According to PET-OMat-S (machine-learned potential), N1 Ti1 W1 [P3m1] has a Hill-averaged shear modulus G_H of 111.3 GPa, a Young's modulus (Voigt–Reuss–Hill average) of 288.7 GPa, a C11 of 408.5 GPa, a C12 of 120.7 GPa, a C13 of 168.9 GPa and a C33 of 406.1 GPa.